DFT results

With r2SCAN molecular dynamics, we obtain for a knocked-on gallium atom in cubic GaP (F-43m) (144-atom cell, T = 0 K, struck atom bound to 4 P atoms, initial momentum tilted about 3° from [-1-1-1] and 68° from the direction of a bonding partner, P atom 4.0 Å forward along the recoil axis at a lateral offset of 2.1 Å) (remark: not checked against measurements; from the kinematics of one head-on collision with a free atom) a threshold Xe ion energy for any lasting displacement damage of 10.5 eV and an E_min of electrons to transfer E_d (any surviving defect) of 244 keV. With r2SCAN molecular dynamics, we obtain for a knocked-on silicon atom in hexagonal SiC (P6_3mc) (4H polytype, struck atom on one of the polytype's inequivalent sites, 4-fold coordinated by C, 192 atoms in the cell, 0 K, knock-on direction roughly 3° from [11-20], 37° away from a bond, line passing 0.2 Å from the Si atom 3.1 Å ahead) (remark: not checked against measurements; from the kinematics of one head-on collision with a free atom) a threshold Xe ion energy for any lasting displacement damage of 92.7 eV and an E_min of electrons to transfer E_d (any surviving defect) of 471 keV.